Compound	Symmetry	Case	Method	Result
trigonal Bi2Cu2LaBa	P-3m1	-	DFT (PBEsol)	frequency of the lowest Γ-point optical mode (negative values denote imaginary frequencies) 59.13 cm⁻¹
zeta′-SnAu5	-	at a pressure of 20 GPa	PET-OMAD-S (machine-learned potential)	frequency of the lowest Γ-point optical mode (negative values denote imaginary frequencies) 52.41 cm⁻¹
alpha-NaFeO2-type HfSrN2	-	-	DFT (r2SCAN)	frequency of the lowest Γ-point optical mode (negative values denote imaginary frequencies) 86.20 cm⁻¹; directionally averaged lattice thermal conductivity κL at 300 K 7.657 W m-1 K-1; lattice thermal conductivity perpendicular to the c axis at 300 K 8.441 W m-1 K-1; lattice contribution to the c-axis thermal conductivity at 300 K 6.090 W m-1 K-1; mean phonon thermal conductivity κph at 300 K, excluding phonon-isotope scattering 7.698 W m-1 K-1
MoSi2-type AlAu2	-	(110) in-plane biaxial strain of +2%	DFT (r2SCAN)	frequency of the lowest Γ-point optical mode (negative values denote imaginary frequencies) 64.93 cm⁻¹
IrRh2Al3	P4/mmm	-	DFT (PBEsol)	frequency of the lowest Γ-point optical mode (negative values denote imaginary frequencies) 103.3 cm⁻¹
Ag5Ge	C2/m	-	hybrid DFT (HSE06)	frequency of the lowest Γ-point optical mode (negative values denote imaginary frequencies) 61.29 cm⁻¹
trigonal NbHfS2Te2	P3m1	-	r2SCAN+rVV10	frequency of the lowest Γ-point optical mode (negative values denote imaginary frequencies) 16.93 cm⁻¹
Heusler ScCu2In	Fm-3m	+2% biaxial strain in the (001) plane	DFT (r2SCAN)	frequency of the lowest Γ-point optical mode (negative values denote imaginary frequencies) 107.1 cm⁻¹
Sr2P2O2S3	C2/m	-	DFT (r2SCAN)	frequency of the lowest Γ-point optical mode (negative values denote imaginary frequencies) -271.1 cm⁻¹; mean electronic dielectric constant ε∞ 9.504; static refractive index n(0) averaged over directions 3.083
trigonal KCsPH	P3m1	-	DFT (PBEsol)	frequency of the lowest Γ-point optical mode (negative values denote imaginary frequencies) 66.34 cm⁻¹; mean electronic dielectric constant ε∞ 4.641; static refractive index n(0) averaged over directions 2.154
orthorhombic indium oxide (In2O3)	Pbcn	+1.5% uniaxial strain parallel to [010]	DFT (PBEsol)	frequency of the lowest Γ-point optical mode (negative values denote imaginary frequencies) 93.02 cm⁻¹
CaMo2O4	I41/amd	+1.2% uniaxial strain along [100]	DFT (r2SCAN)	frequency of the lowest Γ-point optical mode (negative values denote imaginary frequencies) -173.3 cm⁻¹
tetragonal ZnCdMg2O4	P-4m2	+1% uniaxial strain parallel to [001]	DFT (r2SCAN)	frequency of the lowest Γ-point optical mode (negative values denote imaginary frequencies) 77.75 cm⁻¹; mean electronic dielectric constant ε∞ 3.696; static refractive index n(0) averaged over directions 1.923
hexagonal PdPtLa2P2	P-6m2	+2% equibiaxial strain in (0001), other strain components zero	PET-OMat-S (machine-learned potential)	frequency of the lowest Γ-point optical mode (negative values denote imaginary frequencies) 66.09 cm⁻¹
trigonal AuSbAs	P3m1	-	PET-OMAD-S (machine-learned potential)	frequency of the lowest Γ-point optical mode (negative values denote imaginary frequencies) 64.61 cm⁻¹
trigonal Mg5BaP4	P-3m1	-	SevenNet-0+D3(BJ) (machine-learned potential)	frequency of the lowest Γ-point optical mode (negative values denote imaginary frequencies) 65.40 cm⁻¹